Crystal, Symmetry, System, Method, Result
SrSi2, P4132, -3% biaxial strain in the (111) plane, r²SCAN, lowest Γ-point phonon frequency excluding acoustic modes (imaginary reported as negative) 66.90 cm⁻¹
Mo3FeN4, P2/m, +1.5% axial strain in the [010] direction, PBE, density of electronic states g(E) within roughly 0.2 eV on either side of the Fermi level 0.591 states/eV per atom; electron spin polarization in an energy window around EF 1.69 %; largest on-site spin moment 2.563 μ_B; strain-induced change in total energy 2.639 meV/atom; uniaxial normal stress (compression negative) 5.733 GPa